Simulation summary

With r²SCAN on r²SCAN+rVV10 geometries, we obtain for a C atom (bonded to 3 H and N; one of 2 alike) of intact adsorbed HNMe2 on bare GaAs(110) (coverage 0.74 per nm²) a Bader charge of C (ground state) of 0.32 e, a Bader charge of C (with the core hole, counting its charge) of -0.78 e and an adsorbate's gain of Bader electrons with the core hole (which overstates the charge transfer) of 0.18.